Calculated properties

When the band of the bend of OH bonded to Hf and Si (one mode per cell) at the reacting site after the step O-HfCl3* + H → O-HfCl2* + HCl (earlier: HfCl4 binds at O-H and loses Cl as HCl) on α-cristobalite SiO2(101) with 4.9 single silanols per nm² (1.6 nm² cell) is calculated with PBEsol (remark: not checked against measurements; the product may have lower forms), the infrared intensity (per cell, field normal to the surface) is 120 km/mol.
When the band of the symmetric Ge-H stretch of GeH3 bonded to Ge (one mode per cell) at the reacting site after the step GeH4(g) → GeH3* + H* (at two bonded surface atoms (bare Ge and bare Ge)) on otherwise H-covered Si(110) (1.3 nm² cell) is calculated with r2SCAN+rVV10 (remark: not checked against measurements; the product may have lower forms), the infrared intensity (per cell, field normal to the surface) is 44 km/mol.
When the band of the antisymmetric C-H stretch of CH3 bonded to N (the highest in wavenumber of 3 such; one mode per cell) at the reacting site after the step SiMe3(NMe2) → SiMe3* + NMe2* on pristine β-Si3N4(0001) (1.5 nm² cell) is calculated with r2SCAN+rVV10 (remark: not checked against measurements; the product may have lower forms), the infrared intensity (per cell, field normal to the surface) is 0.3 km/mol.